Crystal, Symmetry, Theory, V/N [Å³/atom]
CrPt7, No. 225, r2SCAN meta-GGA, 15